Crystal	Symmetry	System	Theory	Result
Y2ScRhPd2Sn3	Amm2	119Sn Mössbauer spectrum	DFT (r2SCAN)	mean isomer shift against CaSnO3 or SnO2 1.66 mm/s
monoclinic InCuY4	No. 15	-	DFT (r2SCAN)	mean Bader basin volume (Y) 22.6 Å³; mean Bader basin volume (Cu) 30.5 Å³; mean Bader basin volume (In) 46.0 Å³